formula	space group	theory	remark	E_form [eV atom⁻¹]
rhombohedral ScPt2Ga4	#166	r2SCAN+SOC	-	-0.79
hexagonal PdAl6Ge2	#189	PBEsol	-	-0.20
tetragonal Sc3Zr	#123	r2SCAN+rVV10	doubtful: it includes the strain energy of another functional's geometry	0.04
tetragonal Sr2GeTe2F2	#115	r2SCAN	-	-2.32
ilmenite MgSnO3	-	LDA	doubtful: it includes the strain energy of another functional's geometry	-2.48
tetragonal Ni5CuAl4	#123	N12	-	-0.60
monoclinic SiGeC3	#8	PBEsol	-	0.77
HfV3C2N2	Pmmm	r2SCAN+SOC	-	-0.96
PtSnO	P3m1	r2SCAN+rVV10	-	-0.59
hexagonal ZrCu2Al	#194	WC	doubtful: it includes the strain energy of another functional's geometry	-0.39
CaSrMgMoO6	F-43m	PBEsol	-	-2.67
ScAlTe3	P21/m	PBEsol	-	-0.74